Simulation summary

Pbcm PbO(100) on P42/mnm TiO2(101)
functional: r2SCAN+rVV10 with HSE06 band edges
hole barrier from PbO into TiO$_{2}$: 2.11 eV
electron barrier from TiO$_{2}$ into PbO: 1.64 eV

Ag$_{3}$AsSe$_{3}$(11$\bar{2}$0) with a Ba$_{2}$HfS$_{4}$(110) overlayer
functional: r2SCAN+rVV10
work of separation W$_{sep}$: 0.775 J m⁻²
shortest interfacial contact distance: 2.47 Å
interface dipole Δ: -0.130 eV

Ba$_{2}$HfS$_{4}$(001) with a V$_{2}$B$_{3}$(010) overlayer
functional: r2SCAN+rVV10
remark: this method failed a lab check: work of separation
work of separation W$_{sep}$: 1.40 J m⁻²

cubic perovskite strontium cobaltate
functional: DFT (r2SCAN)
formation enthalpy: -1.9 eV atom⁻¹

AlN(10$\bar{1}$0) with a TiB(101) overlayer
functional: r2SCAN+rVV10
remark: this method failed a lab check: work of separation
work of separation W$_{sep}$: 3.06 J m⁻²

Pnma YScO3(110) on R-3c TeO3(01-12)
functional: r2SCAN+rVV10
work of separation W$_{sep}$: 2.72 J m⁻²
shortest interfacial contact distance: 1.90 Å
interface dipole Δ: -5.19 eV

Bi$_{2}$Se$_{3}$(0001)/KDyS$_{2}$(0001) heterojunction
functional: r2SCAN+rVV10 with HSE06 band edges
remark: 4f levels left out
hole barrier from Bi$_{2}$Se$_{3}$ into KDyS$_{2}$: -1.16 eV
electron barrier from KDyS$_{2}$ into Bi$_{2}$Se$_{3}$: -4.10 eV

Zr$_{3}$Al$_{3}$C$_{5}$(0001) with a Sn(100) overlayer, coincidence cell 2
functional: r2SCAN+rVV10
work of separation W$_{sep}$: 2.14 J m⁻²
shortest interfacial contact distance: 2.75 Å
contact potential: 1.31 eV

ScPO$_{4}$(110) with a ScAl$_{3}$(100) overlayer
functional: r2SCAN+rVV10
remark: this method failed a lab check: work of separation
work of separation W$_{sep}$: 0.878 J m⁻²

MoO$_{3}$(100) with a SrMg(100) overlayer
functional: r2SCAN+rVV10
remark: this method failed a lab check: work of separation
work of separation W$_{sep}$: 3.96 J m⁻²

ZnCdS (Zn fraction 0.375)/Ge interface on a (110) Ge substrate
functional: HSE06 + spin-orbit coupling
remark: this method failed a lab check: barrier for electrons
electron barrier from Zn$_{0.375}$Cd$_{0.625}$S into Ge: 0.281 eV

ZnTe(001) contacted by CoSi
functional: r2SCAN with HSE06 band edges
remark: this method failed a lab check: a barrier's change between two contacts on one III–V crystal; this method failed a lab check: a barrier's change between two nitrides or other such compounds on Si or Ge
Φ$_{Bn}$: 1.08 eV
Φ$_{Bp}$: 0.876 eV